{"compound": "GaAl₄P₃As₂", "space_group": "No. 160", "method": "MACE-MPA-0 (machine-learned potential)", "G_Hill [GPa]": 40.64, "polycrystalline Young's modulus (Hill) [GPa]": 105.5, "second-order elastic constant C11 [GPa]": 151.5, "second-order elastic constant C12 [GPa]": 60.93, "second-order elastic constant C13 [GPa]": 49.36, "second-order elastic constant C33 [GPa]": 159.4}
{"compound": "Ag₂CaSnCl₆", "space_group": "No. 146", "method": "PBEsol", "G_Hill [GPa]": 6.23, "polycrystalline Young's modulus (Hill) [GPa]": 17.74, "second-order elastic constant C11 [GPa]": 47.10, "second-order elastic constant C12 [GPa]": 34.89, "second-order elastic constant C13 [GPa]": 35.04}
{"compound": "Ag₄In", "space_group": "No. 87", "method": "PET-OMAD-S (machine-learned potential)", "G_Hill [GPa]": 27.33, "polycrystalline Young's modulus (Hill) [GPa]": 74.82, "second-order elastic constant C11 [GPa]": 126.2, "second-order elastic constant C12 [GPa]": 75.27, "second-order elastic constant C13 [GPa]": 84.19, "second-order elastic constant C33 [GPa]": 116.9}
{"compound": "Ba₂AsCl", "space_group": "No. 166", "method": "PET-OMAD-S (machine-learned potential)", "G_Hill [GPa]": 15.66, "polycrystalline Young's modulus (Hill) [GPa]": 39.27, "second-order elastic constant C11 [GPa]": 51.60, "second-order elastic constant C12 [GPa]": 18.17, "second-order elastic constant C13 [GPa]": 17.28, "second-order elastic constant C33 [GPa]": 34.71}
{"compound": "stannite Cu₂CdGeTe₄", "method": "PET-OMAD-S (machine-learned potential)", "G_Hill [GPa]": 19.07, "polycrystalline Young's modulus (Hill) [GPa]": 50.84, "second-order elastic constant C11 [GPa]": 67.78, "second-order elastic constant C12 [GPa]": 43.48, "second-order elastic constant C13 [GPa]": 42.88, "second-order elastic constant C33 [GPa]": 63.12}
{"compound": "YScInN3", "space_group": "P3m1", "method": "PBEsol", "G_Hill [GPa]": 106.0, "polycrystalline Young's modulus (Hill) [GPa]": 267.0, "second-order elastic constant C11 [GPa]": 355.2, "second-order elastic constant C12 [GPa]": 112.6, "second-order elastic constant C13 [GPa]": 97.66}
{"compound": "V₂Ru₃Zn", "space_group": "No. 123", "method": "PET-MAD-S 1.6 (machine-learned potential)", "G_Hill [GPa]": 88.60, "polycrystalline Young's modulus (Hill) [GPa]": 230.4, "second-order elastic constant C11 [GPa]": 335.6, "second-order elastic constant C12 [GPa]": 150.8, "second-order elastic constant C13 [GPa]": 118.0, "second-order elastic constant C33 [GPa]": 293.4}
{"compound": "Zn₂Hg₂SSeTe₂", "space_group": "No. 42", "method": "PET-OMAD-S (machine-learned potential)", "G_Hill [GPa]": 16.81, "polycrystalline Young's modulus (Hill) [GPa]": 45.43, "maximum zone-centre phonon frequency ω_max of the modelled cell [cm⁻¹]": 261.6, "alloy formation enthalpy from the I-42m parent compounds Hg₄SSeTe₂ and Zn₄SSeTe₂ [meV per atom]": 13.00, "isotropic Poisson ratio (VRH)": 0.351, "polycrystalline longitudinal sound velocity [km s⁻¹]": 3.274}
{"compound": "Al₄PBiSb₂", "space_group": "No. 160", "method": "PET-MAD-S 1.6 (machine-learned potential)", "G_Hill [GPa]": 30.53, "polycrystalline Young's modulus (Hill) [GPa]": 77.18, "second-order elastic constant C11 [GPa]": 97.17, "second-order elastic constant C12 [GPa]": 33.75, "second-order elastic constant C13 [GPa]": 28.93, "second-order elastic constant C33 [GPa]": 114.0}
{"compound": "InYSn₂", "space_group": "No. 123", "method": "PET-MAD-S 1.6 (machine-learned potential)", "G_Hill [GPa]": 15.78, "polycrystalline Young's modulus (Hill) [GPa]": 43.04, "second-order elastic constant C11 [GPa]": 61.23, "second-order elastic constant C12 [GPa]": 50.36, "second-order elastic constant C13 [GPa]": 41.84, "second-order elastic constant C33 [GPa]": 85.78}
{"compound": "Mg2Bi2S4IBr", "space_group": "Cm", "method": "PET-MAD-S 1.6 (machine-learned potential)", "G_Hill [GPa]": 23.59, "polycrystalline Young's modulus (Hill) [GPa]": 58.17, "maximum zone-centre phonon frequency ω_max of the modelled cell [cm⁻¹]": 302.1, "alloy formation enthalpy from the C2/m parent compounds MgBiS₂Br and MgBiS₂I [meV per atom]": -2.473, "isotropic Poisson ratio (VRH)": 0.233, "polycrystalline longitudinal sound velocity [km s⁻¹]": 3.574}
{"compound": "CaIr₂SiGe", "space_group": "No. 107", "method": "PET-OMat-S (machine-learned potential)", "G_Hill [GPa]": 74.94, "polycrystalline Young's modulus (Hill) [GPa]": 187.7, "second-order elastic constant C11 [GPa]": 248.7, "second-order elastic constant C12 [GPa]": 93.25, "second-order elastic constant C13 [GPa]": 70.19, "second-order elastic constant C33 [GPa]": 188.5}
{"compound": "TaMoSi2As2", "space_group": "P4mm", "method": "PET-OMAD-S (machine-learned potential)", "G_Hill [GPa]": 85.43, "polycrystalline Young's modulus (Hill) [GPa]": 217.9, "second-order elastic constant C11 [GPa]": 226.7, "second-order elastic constant C12 [GPa]": 129.6, "second-order elastic constant C13 [GPa]": 112.5, "second-order elastic constant C33 [GPa]": 295.6}
{"compound": "Cs₅AuO₂S", "space_group": "No. 123", "method": "LDA", "G_Hill [GPa]": 8.82, "polycrystalline Young's modulus (Hill) [GPa]": 23.88, "second-order elastic constant C11 [GPa]": 46.37, "second-order elastic constant C12 [GPa]": 10.36, "second-order elastic constant C13 [GPa]": 18.20}
{"compound": "TaNb₂N", "space_group": "No. 12", "method": "MACE-MPA-0 (machine-learned potential)", "G_Hill [GPa]": 89.01, "polycrystalline Young's modulus (Hill) [GPa]": 239.8, "isotropic Poisson ratio (VRH)": 0.347, "polycrystalline longitudinal sound velocity [km s⁻¹]": 5.974, "polycrystalline transverse sound velocity [km s⁻¹]": 2.891, "Debye characteristic temperature from elastic data [K]": 393.6}
{"compound": "LuClI₂", "space_group": "No. 11", "method": "PET-OMat-S+D3(BJ) (machine-learned potential)", "G_Hill [GPa]": 8.37, "polycrystalline Young's modulus (Hill) [GPa]": 21.29, "maximum zone-centre phonon frequency ω_max of the modelled cell [cm⁻¹]": 229.5, "isotropic Poisson ratio (VRH)": 0.271}
{"compound": "ScNiAs", "space_group": "No. 216", "method": "PET-OMat-S (machine-learned potential)", "G_Hill [GPa]": 73.48, "polycrystalline Young's modulus (Hill) [GPa]": 179.1, "second-order elastic constant C11 [GPa]": 195.8, "second-order elastic constant C12 [GPa]": 61.44, "second-order elastic constant C44 [GPa]": 78.01, "isotropic Poisson ratio (VRH)": 0.219}
{"compound": "BaCaCuIn", "space_group": "No. 160", "method": "PET-OMat-S (machine-learned potential)", "G_Hill [GPa]": 7.65, "polycrystalline Young's modulus (Hill) [GPa]": 20.17, "second-order elastic constant C11 [GPa]": 43.25, "second-order elastic constant C12 [GPa]": 22.90, "second-order elastic constant C13 [GPa]": 14.83, "second-order elastic constant C33 [GPa]": 14.23}
{"compound": "CuAl₃As₂S₂", "space_group": "No. 115", "method": "MACE-MPA-0 (machine-learned potential)", "G_Hill [GPa]": 30.99, "polycrystalline Young's modulus (Hill) [GPa]": 81.92, "second-order elastic constant C11 [GPa]": 129.2, "second-order elastic constant C12 [GPa]": 37.25, "second-order elastic constant C13 [GPa]": 64.47, "second-order elastic constant C33 [GPa]": 97.83}
{"compound": "NiZnSi", "space_group": "P42/mmc", "method": "SevenNet-0 (machine-learned potential)", "G_Hill [GPa]": 25.88, "polycrystalline Young's modulus (Hill) [GPa]": 72.45, "second-order elastic constant C11 [GPa]": 171.2, "second-order elastic constant C12 [GPa]": 73.11, "second-order elastic constant C13 [GPa]": 103.7, "second-order elastic constant C33 [GPa]": 195.8}
{"compound": "YLuCu₂Te₄", "space_group": "No. 10", "method": "PET-OMat-S (machine-learned potential)", "G_Hill [GPa]": 20.04, "polycrystalline Young's modulus (Hill) [GPa]": 51.59, "isotropic Poisson ratio (VRH)": 0.287, "polycrystalline longitudinal sound velocity [km s⁻¹]": 3.169, "polycrystalline transverse sound velocity [km s⁻¹]": 1.732, "Debye characteristic temperature from elastic data [K]": 189.3}
{"compound": "Ti₃Ir₂PdAl₃", "space_group": "No. 189", "method": "SevenNet-l3i5 (machine-learned potential)", "G_Hill [GPa]": 41.41, "polycrystalline Young's modulus (Hill) [GPa]": 114.5, "second-order elastic constant C11 [GPa]": 247.0, "second-order elastic constant C12 [GPa]": 167.7, "second-order elastic constant C13 [GPa]": 125.3, "second-order elastic constant C33 [GPa]": 179.2}
{"compound": "Pt2AuAl", "space_group": "P4/mmm", "method": "EAM (force field)", "G_Hill [GPa]": 45.18, "polycrystalline Young's modulus (Hill) [GPa]": 126.3, "second-order elastic constant C11 [GPa]": 256.0, "second-order elastic constant C12 [GPa]": 186.6, "second-order elastic constant C13 [GPa]": 185.8, "second-order elastic constant C33 [GPa]": 235.0}
{"compound": "YCuSnS₃", "space_group": "No. 40", "method": "PET-OMat-S (machine-learned potential)", "G_Hill [GPa]": 24.24, "polycrystalline Young's modulus (Hill) [GPa]": 59.71, "isotropic Poisson ratio (VRH)": 0.232, "polycrystalline longitudinal sound velocity [km s⁻¹]": 3.884, "polycrystalline transverse sound velocity [km s⁻¹]": 2.295, "Debye characteristic temperature from elastic data [K]": 269.8}